Computed values

crystal; symmetry; case; method; remark; result
WRh2Co; -; (100) slab, about 8 Å thick ({0001} on the underlying hexagonal axes); HISS; -; computed Eg 0.00 eV
Sc2Pd4ZnIn; R-3m; Ta substituting for Sc, 1 in 8; HSE12s; -; average DOS within approximately ±0.4 eV of the Fermi level 0.429 states/eV per atom
ordered Sr0.75Ca0.25Al2; R3m; Ba incorporated on the Sr sublattice (Ba(Sr)) (next to 12 Al, 3 Ca and 1 Sr), 1 in 12; GGA-PBEsol; -; average DOS within approximately ±0.4 eV of the Fermi level 0.547 states/eV per atom
(010)-oriented Hg3S2Te surface; Cc; 13.0 Å film; MS-PBEl; doubtful: it includes the strain energy of another functional's geometry; surface energy σ 0.06 J/m^2
ordered YTe0.5Se0.5; R3m; Cl incorporated on the Se sublattice (Cl(Se)), 1 in 7; MS-B86bl; -; average DOS within approximately ±0.4 eV of the Fermi level 0.464 states/eV per atom
Cu5Si10Ge2P13; Cm; far pair; DFT-LDA; doubtful: it includes the strain energy of another functional's geometry; defect–defect interaction energy (negative if attractive) -0.308 eV
Zr4CuSe4S4; F-43m; -; r2SCAN meta-GGA; -; enthalpy of formation -1.57 eV per atom
Mg7Au2In; I4/mmm; neutral Mg vacancy defect (Vac(Mg)) (2-fold site), 50-atom cell; GAM; doubtful: a label or description may not fit the structure that was computed; average DOS within approximately ±0.4 eV of the Fermi level 0.374 states/eV per atom
Sr4AlIn3; Pm; -; WC; doubtful: the cell and its end members may not have kept one structure; enthalpy of mixing ΔH_mix from the R-3m end members SrAl and SrIn 17.24 meV/atom
Mg4Rh2Ag3; P-3m1; (10-10) surface, 7.7 Å film; r2SCAN meta-GGA; -; "nearest-neighbor distance averaged over all atoms 2.640 Å; z_max − z_min of the slab's atomic positions 6.686 Å; smallest interatomic separation 2.544 Å"
silver tricyanomethanide (AgC4N3); Ima2; Pd incorporated on the Ag sublattice (Pd(Ag)), 1 in 4; MVS; -; "total spin moment per cell 1 μB; largest atomic spin magnetic moment 0.840 μB"
BaAu2AlSn; Cmme; Ge substituting for Sn, 1 in 6; GGA-PBEsol; -; average DOS within approximately ±0.4 eV of the Fermi level 0.485 states/eV per atom
CrMnFeGa; F-43m; -; r2SCAN meta-GGA; -; average DOS within approximately ±0.4 eV of the Fermi level 0.703 states/eV per atom
(100)-oriented AuAg4In surface; Cmmm; 8.2 Å film; DFT-LDA; doubtful; average DOS within approximately ±0.2 eV of the Fermi level 0.315 states/eV per atom
(10-10)-oriented Au2Cu3InSn6 surface; P-3m1; 3.7 Å film; HSE06 hybrid DFT; doubtful: it includes the strain energy of another functional's geometry; surface energy σ 0.51 J/m^2
(001)-oriented Rh5Pt4 surface; I4/mmm; 7.7 Å film; PET-OMat-S (machine-learned potential); -; surface energy σ 2.20 J/m^2
Ca3MgS2O2; Cmmm; -; HSE06 hybrid DFT; -; computed Eg 3.72 eV
silver indium selenide (AgInSe2); R-3m; Zn incorporated on the In sublattice (Zn(In)), 1 in 7; OFR2; doubtful: it includes the strain energy of another functional's geometry; ΔE_sub 0.76 eV
gallium diiodide (GaI2); C2; (100) face, 8.2 Å film; r2SCAN meta-GGA; -; IP 6.60 eV
(110)-oriented ordered Mg0.5Zn0.5Te surface; I-42d; 20.0 Å film; HSE06 hybrid DFT; -; computed Eg^dir 2.849 eV
HfZrNb2N4; C2/m; F incorporated on the N sublattice (F(N)) (next to 2 Hf, 3 Nb and 1 Zr), 12.5% F; PBEsol+DMFT; -; "maximum long-time d-shell magnetic moment in the paramagnetic phase 0.076 μB; maximum instantaneous local moment of a d shell 1.610 μB"
D03 Cu3Al; -; Pb incorporated on the Al sublattice (Pb(Al)), 1 in 8; GGA-PBEsol; -; ΔE_sub 2.16 eV
Ba2MgAu; R3m; (11-20) surface, 4.7 Å film; HSE06 hybrid DFT; -; computed Eg 0.00 eV
(100)-oriented AgCd2AlO4 surface; I-42m; 12.6 Å film; SG4; doubtful: it includes the strain energy of another functional's geometry; surface energy σ 1.14 J/m^2
Nb2CrRuN2; P4mm; (110) surface, 4.3 Å film; PBEsol+DMFT; -; "maximum long-time d-shell magnetic moment in the paramagnetic phase 0.846 μB; maximum instantaneous local moment of a d shell 2.258 μB; effective mass enhancement 1.424"
Rb3CrH6; Fm-3m; Cs incorporated on the Rb sublattice (Cs(Rb)) (12-fold site), 1 in 12; r2SCAN meta-GGA; -; "computed largest eigenvalue gap in the neighborhood of the Fermi level 2.874 eV; computed electronic gap between occupied and empty levels 2.874 eV"
Rb2VAs2; Ibam; Bi incorporated on the vanadium sublattice (Bi(V)), 1 in 6; GGA-PBEsol; doubtful: it relaxed to a cell whose proportions differ from the given one's by over 8%; ΔE_sub 0.69 eV
(10-11)-oriented BaCaBiBr surface; R-3m; 4.5 Å film; GGA-PBEsol; -; surface energy σ 0.39 J/m^2
Ca3Pt2Ni7; R-3m; neutral Ca vacancy defect (Vac(Ca)) (16-fold site), 36-atom cell; r2SCAN meta-GGA; doubtful; total spin moment per cell 9.914 μB
Zr4CoPd; P4/mcc; neutral Co-on-Pd antisite, 24-atom cell, from the pure elements; PET-OMat-S (machine-learned potential); -; formation enthalpy 0.81 eV
Mg4RhAu2Ag; R-3m; neutral Au vacancy defect (Vac(Au)), 32-atom cell, from the pure elements; SevenNet-l3i5 (machine-learned potential); -; formation enthalpy 1.45 eV
ordered GaAs0.5Sb0.5; Cm; Zn incorporated on the Ga sublattice (Zn(Ga)) (site 4 of 8), 1 in 24; GGA-PBEsol; -; ΔE_sub 0.38 eV